DFT results

Compound & Symmetry & Case & Theory & Remark & Result \\
\hline
Cd₃Zn₃S₂Se₄ & P3m1 & neutral Se_S defect (next to 4 Cd), 48-atom cell & DD-RSH-CAM & - & computed largest energy gap near the Fermi level 2.261 eV; computed ε(lowest unoccupied) − ε(highest occupied) 2.261 eV \\
GaAl2N3 & P31m & C substituting for N (next to 2 Al and 2 Ga), 1 in 18 & r2SCAN meta-GGA & - & net μ_spin per cell 0.998 μB; maximum atom-resolved spin moment 0.331 μB \\
CuIn₄AlSe₈ & P-42m & S_Se defect (next to 1 Cu and 2 In), 1 in 16 & r2SCAN meta-GGA & - & a-axis lattice constant 5.820 Å; lattice parameter c 11.28 Å; mean dopant–neighbour distance over the 3 closest atoms 2.403 Å; relative change in volume per atom -0.796 % \\
Rh₇Ni & Fm-3m & neutral V_Rh defect (next to 2 Ni and 10 Rh), 32-atom cell & HSE06 hybrid DFT & doubtful & net μ_spin per cell 9.048 μB \\
V12Al3Ge & Pmmm & neutral V vacancy (site 3 of 5), 32-atom cell & rMS-RPBEl & - & DOS within ~0.4 eV of EF 1.255 states/eV per atom \\
Zn₂HgS₃ & P1 & - & rVV10 & - & mass per unit volume 5.759 g/cm^3; average nearest-neighbor distance ⟨dNN⟩ 2.369 Å; a-axis lattice constant 3.904 Å; cell parameter along the b axis 6.987 Å; lattice parameter c 9.781 Å; average nearest-neighbor distance around Hg (CN = 2) 2.476 Å \\
Ni₇Zn₃ & C2/m & Al_Ni defect (site 2 of 4), 14.3% Al & optB86b-vdW & - & DOS within ~0.4 eV of EF 0.854 states/eV per atom; net μ_spin per cell 0.000 μB; maximum atom-resolved spin moment 0.000 μB \\
MgMnCr₄Se₈ & I-4m2 & Ti_Cr defect, 1 in 8 & HISS & doubtful & computed largest energy gap near the Fermi level 1.576 eV \\
Zr₄GaSb & P4/mcc & Hg_Ga defect, 1 in 4 & r2SCAN meta-GGA & - & DOS within ~0.4 eV of EF 0.672 states/eV per atom \\
CrPt₂Al & P4/mmm & neutral Al_Cr defect, 32-atom cell & MS1 & - & DOS within ~0.4 eV of EF 0.424 states/eV per atom; near-EF spin polarization 33.07 %; net μ_spin per cell 26.77 μB; maximum atom-resolved spin moment 3.426 μB \\
Cd4ZnS4Se & Imm2 & - & r2SCAN+D3(BJ) & - & atomic volume 24.4 Å3/atom \\
TiTaAlC & P-6m2 & - & SG4 & - & DOS within ~0.4 eV of EF 0.340 states/eV per atom \\
Ca₃Pd₄Bi₂ & C2/m & neutral V_Pd defect (9-fold site), 36-atom cell, from the pure elements & DFT (PBEsol) & - & E_form 0.91 eV \\
Cs₂PdSeTe & Cm & As_Te defect, 1 in 7 & r2SCAN meta-GGA & - & net μ_spin per cell 1 μB; maximum atom-resolved spin moment 0.318 μB \\
InSnBi & P3m1 & (11-20) surface, 3.4 Å film & HSE12s & - & work function 4.15 eV \\
GaAl₅As₄Sb₂ & P2 & Sn_Al defect (site 1 of 3), 1 in 10 & HSE06 hybrid DFT & - & energy of substitution 1.71 eV \\
Gd₂Pd₂In (100) & P4/mbm & 3.8 Å film & DFT (PBEsol) & doubtful & DOS within ~0.2 eV of EF 1.839 states/eV per atom \\
Sc₄ZrO & P-1 & neutral Heᵢ defect, 36-atom cell & r2SCAN meta-GGA & - & maximum host-atom displacement 0.144 Å \\
LaIr₂GeSi (100) & I4mm & 16.5 Å film & HSE06 hybrid DFT & doubtful: it includes the strain energy of another functional's geometry & surface energy γ 1.76 J/m^2 \\
ordered Cd₀.₂Hg₀.₈Te & Imm2 & - & r2SCAN-L & doubtful: it includes the strain energy of another functional's geometry & enthalpy of formation -0.20 eV atom⁻¹ \\
2H-BaNiO₃ & P6₃/mmc & Fe_Ni defect, 1 in 6 & r2SCAN meta-GGA & - & a-axis lattice constant 5.654 Å; lattice parameter c 4.777 Å; mean dopant–neighbour distance over the 6 closest atoms 1.869 Å; relative change in volume per atom 0.124 % \\
CsRbHgF₆ & P3m1 & neutral Hᵢ defect, 27-atom cell, from the pure elements & r2SCAN meta-GGA & - & E_form -3.43 eV \\
Nb3W3Mo2 & Immm & neutral Nb-on-W antisite (next to 4 Mo, 2 Nb and 2 W), 32-atom cell & r2SCAN+D3(BJ)-ATM & - & DOS within ~0.4 eV of EF 0.530 states/eV per atom \\
Y₂PdGa (110) & P4/mmm & 4.9 Å film & DFT (PBEsol) & doubtful & DOS within ~0.2 eV of EF 1.369 states/eV per atom \\